When H bound to the Co vacancy in CoSi2 (Fm-3m) (nearest neighbors of H: 2 Si) is calculated with RPBE on rescaled r2SCAN geometries (remark: not checked against measurements), the binding energy of interstitial H to the vacancy (positive if they attract, without zero-point energy) is 0.35 eV and the binding energy of interstitial H to the vacancy (positive if they attract, with zero-point energy from r2SCAN) is 0.39 eV. When H bound to the Ti vacancy in TaTiN2 (I41/amd) (H adjacent to 1 N, with N of the host shifted off the regular lattice sites) is calculated with r2SCAN+rVV10 on rescaled r2SCAN geometries (remark: not checked against measurements; the real crystal is probably full of vacancies, unlike this ideal one), the binding energy of interstitial H to the vacancy (positive if they attract, without zero-point energy) is 1.15 eV and the binding energy of interstitial H to the vacancy (positive if they attract, with zero-point energy from r2SCAN) is 1.09 eV. We ran DFT-r2SCAN on H bound to the Hf vacancy in HfB2 (P6/mmm) (nearest neighbors of H: 1 B) (remark: not checked against measurements) and found that its binding energy of interstitial H to the vacancy (positive if they attract, without zero-point energy) is 1.24 eV and its binding energy of interstitial H to the vacancy (positive if they attract, with zero-point energy) is 1.28 eV.